Compound  System  Theory  Remark  Result
ferroelectric orthorhombic hafnium oxide  C replacing O (CO), on the 4a site with 4 Hf + 3 O neighbours at a mean 2.33 Å  DD-RSH-CAM  an unsure finite-size correction  transition level (6+/4+) above Ev 3.09 eV; transition level (6+/4+) below Ec 4.01 eV
Zr(OiPr)4 adsorbed on α-cristobalite SiO2(101) with 4.9 single silanols per nm²  coverage 0.61 per nm², intact  r²SCAN+rVV10  at best metastable, as a reacted form is lower in r2SCAN+rVV10  Bader charge on the adsorbate (net, positive for electron loss) 0.06 e; VL shift upon adsorption -0.33 eV